Simulation summary

Calculations on gallium diffusion via vacancies in Os-Al compound OsAl (No. 221) (substitutional on the Os site, paired with V_Os) with RPBE on r²SCAN geometries (remark: not checked against measurements; an upper bound; activation energies built on it missed their lab check) yield a barrier to long-range 3D migration of 2.92 eV and a maximum saddle-point energy of the dopant-moving jumps, with the lowest dopant–vacancy pair as zero of 2.20 eV. Calculations on a Ga dangling bond (backed by three N) with added NH2 near the interface of HfO2 on GaN(0001) (at a depth of 0.7 Å in GaN, measured from interface 1 between its Ga face (0001) and HfO2) with HSE06 hybrid DFT (remark: one site in one model; the site was built around H, so may be tight; a lower structure may be missing; its depth differs with its charge; not checked against measurements) yield a NH2 binding energy (positive = bound) vs. the free radical, charge state +1 before and after of 1.45 eV. With DFT (PBEsol), we obtain for the band of the O-H stretch of hydrogen-bonded OH bonded to Si (one mode per cell) at the reacting site before the step O-MoCl3(OH)* + H2O → O-MoCl2(OH)2* + HCl (earlier: MoCl5 binds at O-H and loses Cl as HCl, then H2O replaces the grafted group's Cl with OH, releasing HCl) on α-cristobalite SiO2(101) surface with 4.9 single silanol groups per nm² (in-plane cell area of 1.6 nm²) (remark: such values missed their lab check in r2SCAN+rVV10) a ν̃_harm of 3387 cm^-1. With HSE06 on r²SCAN geometries, we obtain for the nearest metal to an H on metal at an O vacancy holding one H (charge +1) in amorphous oxide with a metal composition of In:Ga:Zn = 2:1:3 (remark: such values missed their lab check; a learned potential made the glass) a mean absolute ⁷¹Ga quadrupolar coupling constant C_Q over 4 sites where that atom is Ga of 17.8 MHz, a smallest absolute ⁷¹Ga NQCC (C_Q) across 4 sites where that atom is Ga of 10.0 MHz, a largest absolute ⁷¹Ga NQCC (C_Q) across 4 sites where that atom is Ga of 28.6 MHz and a standard deviation (1σ) of the magnitude of the ⁷¹Ga quadrupolar coupling constant C_Q over 4 sites where that atom is Ga of 8.0 MHz.